Within PBEsol on r²SCAN geometries, Ga incorporated on the Ti sublattice (Ga_Ti) in RuTi [Pm-3m, No. 221] (rich limits set by the pure elements or spontaneous vacancies, ignoring other compounds) (remark: not checked against measurements) is found to have a solution energy of Ga under Ru-rich conditions, relative to bulk Ga of -1.36 eV and a solution energy of Ga under Ti-rich conditions, relative to bulk Ga of 0.15 eV.